Calculated properties

gas-phase reaction BH2F → BF + H2; transition-state theory on PBE0-D3(BJ) with Lindemann falloff (remark: the same calculation in ωB97M-V missed its lab check on main-group rates); log10 of the rate constant in s⁻¹ at 300 °C in 100 Pa of N2: -24.1
a-InGaZnO (In:Ga:Zn = 5:1:6), Zn atom (neighbours O at 1.92, 2.00, 2.01 and 2.02 Å; nearest metal Zn at 2.86 Å; 3.33 Å from the defect) at an O vacancy (charge +2; the missing O was bonded to 1 In, 1 Ga and 1 Zn; nearest metals Zn at 2.4 Å, Ga at 2.7 Å, In at 2.8 Å, Zn at 3.2 Å and Zn at 3.3 Å); r2SCAN (remark: such values missed their lab check; a learned potential made the glass); electric quadrupole interaction constant C_Q(⁶⁷Zn): 22.8 MHz; quadrupole asymmetry parameter η: 0.28
HCOOH adsorption complex on clean Mo(110), intact molecule, surface coverage 0.89 nm^-2; rev-vdW-DF2; shortest bond from adsorbate C to surface Mo: 2.20 angstrom
bare W(110) slab, reaction HfCpCl3 → C5H4Cl3Hf* + H* (by C-H scission; HfCpCl3 = trichloro(cyclopentadienyl)hafnium) at a full inhibitor layer of acetylacetone (enol) (bound by Hacac → C5H7O2* + ½ H2; 2.7 per nm²), A = 1.48 nm², P = 10 Pa; transition-state theory on r2SCAN+rVV10 (remark: not checked against measurements; assumes that the H is carried off; with estimated vibrations); log10 of the net turnover frequency in s⁻¹ at 150 °C, neglecting competing reactions: -31.4; log10 of the net turnover frequency in s⁻¹ at 250 °C, neglecting competing reactions: -25.7; log10 of the net turnover frequency in s⁻¹ at 350 °C, neglecting competing reactions: -21.9
adsorbed HCN on Co(0001); optB88-vdW//rev-vdW-DF2 (remark: the same calculation in rev-vdW-DF2 missed its lab check on binding energies); harmonic ΔG_ads at 200 °C, 10 Pa: -0.53 eV; harmonic ΔG_ads at 300 °C, 10 Pa: -0.28 eV; harmonic ΔG_ads at 400 °C, 10 Pa: -0.02 eV
Al-terminated Al3Ti(110) slab with Ni substituted at one Al site 1.1 Å below the surface; r2SCAN+rVV10 on rescaled rev-vdW-DF2 geometries (remark: the same calculation in rev-vdW-DF2 missed its lab check on pure metals); substitution energy relative to bulk Al and ferromagnetic bulk Ni: 0.82 eV; impurity segregation energy, E(this site) − E(same site type 4.0 Å deep): -0.26 eV
wurtzite GaN with 12.5% Zn and 12.5% Ti on the cation sublattice, zero stress, single Ga36Zn6Ti6N48 SQS, lowest-energy unconstrained switching path found, 48 f.u. reversed; r2SCAN+rVV10 (remark: not checked against measurements); polarisation switching barrier: 97.5 meV per formula unit
bare Ru(0001) slab, reaction Hf(NMe2)4 → Hf(NMe2)3* + NMe2* (Hf(NMe2)4 = tetrakis(dimethylamido)hafnium) at a full inhibitor layer of 1,3-dimethylimidazol-2-ylidene (bound by IMe → C5H7N2* + ½ H2; 3.8 per nm²), simulation cell cross-section 1.57 nm²; optB88-vdW//r2SCAN+rVV10 (remark: not checked against measurements; from a constrained structure, not a true saddle); saddle-point energy relative to the isolated reactants: 6.55 eV; ΔE‡ (from the adsorbed state): 7.42 eV; TS energy on the inhibited surface relative to that on the uninhibited surface, each at its best site: 9.11 eV
Ti5Si3 (#193), interstitial O (O_i); RPBE (remark: not checked against measurements); formation energy relative to the most stable O site in the extreme Ti-rich limit, where a native defect has zero formation energy: 0.00 eV; formation energy relative to the most stable O site in the extreme Si-rich limit, where a native defect has zero formation energy: 0.00 eV; formation energy above that of the most favorable O site, for chemical potentials at the middle of their allowed range: 0.00 eV
the reaction AlHBr2* → AlBr2* + H* on Al-terminated Al3Ta(110); harmonic transition-state theory on rev-vdW-DF2 (remark: this method missed its lab check on barriers); base-10 logarithm of the forward reaction rate constant in s⁻¹ at 200 °C: 6.4; base-10 logarithm of the forward reaction rate constant in s⁻¹ at 300 °C: 7.7; base-10 logarithm of the forward reaction rate constant in s⁻¹ at 400 °C: 8.7; log10 of the fraction of gas-phase collisions with the surface that lead to reaction at 300 °C: 0.0
wurtzite AlN with Mg on 25% of the cation sites and Ta on 12.5% of the cation sites, (0001) film at +2% biaxial strain, one quasi-random Al30Mg12Ta6N48 cell, uniform polarization reversal through the layered hexagonal structure; r2SCAN+rVV10; mean anion shift relative to the cation sublattice: 1.026 angstrom; path-averaged dynamical charge of the anion: -3.09 e
β-Ga2O3 (#12), vacancy–Ge complex (V_Ga–Ge_Ga), charge -1, spin 1/2, on the Ga site with 4 O at a mean 1.84 Å and the Ga site with 4 O at a mean 1.84 Å, about Cs symmetry, nucleus: Ga with 4 O at 1.84 Å, 4.23 Å from the atom with the most spin; PBEsol on HSE06 geometries (remark: this charge is never the stable one); nuclear quadrupole coupling constant (NQCC) of gallium-69: 17.5 MHz; spin-up minus spin-down electron count in the atom's Voronoi cell: 0.003 electrons